DFT results

Task: estimate the r2SCAN result for BeNi<sub>7</sub>Se<sub>15</sub>S [Cm].
Answer: largest atomic moment 1.21 μB and magnetisation 0.00 T

Task: estimate the r²SCAN+U result for SrLaPrCo<sub>2</sub>ThO<sub>8</sub> [P4mm] (remark: 4f moments left out).
Answer: largest atomic moment 2.46 μB, magnetisation 0.00 T and lead of parallel spins over the best other order -116 meV per magnetic atom

Task: estimate the r2SCAN result for CuV<sub>2</sub>O<sub>4</sub> [Fd-3m].
Answer: largest atomic moment 1.30 μB, magnetisation 0.49 T and size of the spin polarisation at Fermi level 100 %

Q: What does r2SCAN give for Mn<sub>5</sub>CoN<sub>2</sub> [Cmmm]?
A: The largest atomic moment is 3.23 μB, the magnetisation is 0.00 T, the size of the spin polarisation at Fermi level is 0.00 % and the lead of parallel spins over the best other order is -95 meV per magnetic atom.

Task: estimate the r²SCAN+U result for cesium hexafluorocobaltate(IV) (Cs<sub>2</sub>CoF<sub>6</sub>) [Fm-3m] (remark: the magnetic order is undecided).
Answer: largest atomic moment 0.91 μB, magnetisation 0.07 T and lead of parallel spins over the best other order 0.0 meV per magnetic atom

Task: estimate the r2SCAN result for Y<sub>2</sub>ScSiC [Cmcm].
Answer: largest atomic moment 0.17 μB, magnetisation 0.00 T, size of the spin polarisation at Fermi level 0.00 % and lead of parallel spins over the best other order -16 meV per magnetic atom

Q: What does r2SCAN give for MnFeRh<sub>2</sub> [Fm-3m]?
A: The largest atomic moment is 3.88 μB, the magnetisation is 1.92 T, the size of the spin polarisation at Fermi level is 63 % and the lead of parallel spins over the best other order is 45.3 meV per magnetic atom.

Task: estimate the r2SCAN result for Ni<sub>9</sub>Si [P-1].
Answer: largest atomic moment 0.63 μB, magnetisation 0.53 T, size of the spin polarisation at Fermi level 64 % and lead of parallel spins over the best other order 29 meV per magnetic atom